α-cristobalite SiO₂(101) surface with 4.9 single silanol groups per nm², band of the O-H stretch of weakly hydrogen-bonded OH bonded to Si (one mode per cell) at the reacting site after the step O-SiMe3* + AlMe2(OiPr) → O-AlMe(OiPr)* + SiMe4 (earlier: SiMe3(NMe2) binds at O-H and loses NMe2 as HNMe2), slab model with a cell area of 1.6 nm² by GGA-PBEsol (remark: not checked against measurements; the product may have lower forms) => infrared intensity I_⊥ (per cell, field perpendicular to the surface plane) 18 km/mol
Si(100)-(2×1), with one H on each dimer atom, band of the C-C stretch of CH3 bonded to C (mixed with the N-C stretch of CH2 bonded to C and N; the 3rd highest in wavenumber of 3 such; 2 modes per cell) at the reacting site after the step Si-H* + Hf(NEtMe)4 → Si-Hf(NEtMe)3* + HNEtMe, 1.2 nm² cell by rev-vdW-DF2 (remark: not checked against measurements; the product may have lower forms) => infrared intensity I_⊥ (per cell, field perpendicular to the surface plane) 5.0 km/mol
pristine m-HfO₂(-111) surface, band of the symmetric C-H stretch of CH3 bonded to Si (the higher in wavenumber of 2 such; 2 modes per cell) at the reacting site after the step SiMe3Cl → SiMe3* + Cl*, slab model with a cell area of 1.3 nm² by r²SCAN+rVV10 (remark: not checked against measurements; the product may have lower forms) => infrared intensity I_⊥ (per cell, field perpendicular to the surface plane) 1.9 km/mol
β-Si₃N₄(0001) functionalized with NH₂ at 6.0/nm² and NH at 6.0/nm², band of the antisymmetric Si-N stretch of NH bonded to two Si (mixed with the bend of NH bonded to two Si; 9 modes per cell), slab model with a cell area of 1.5 nm² by GGA-PBEsol (remark: not checked against measurements; rough, from few k-points) => in-plane IR intensity per cell (x + y) 2800 km/mol